DFT results

[rev-vdW-DF2] elementary step HCOOH* → CHOH* + O* on CO-covered Ru(10-15) with 8.9 preadsorbed CO per nm², A = 1.35 nm² (remark: the barrier may be too high, as the path starts above the reactants' lowest state; the layer rearranges into a higher form than its reference, and a lower one may exist; the search may have missed a lower arrangement of the layer): TS O···C distance (bond cleavage) = 1.82 Å, magnitude of the imaginary frequency at the transition state in the rigid-slab approximation = 285 cm-1, q_Bader(ads) at the TS = -0.48 e, E_ZPE(TS) − E_ZPE(IS) = -0.07 eV